{"compound": "BSbO₄", "space_group": "I4̄", "system": "neutral Liᵢ, 24-atom cell", "method": "r²SCAN", "maximum host-atom displacement Δr_max [Å]": 0.764}
{"compound": "In₅GaP₆", "space_group": "P3m1", "system": "neutral Inᵢ, 36-atom cell", "method": "PBEsol", "maximum host-atom displacement Δr_max [Å]": 2.687}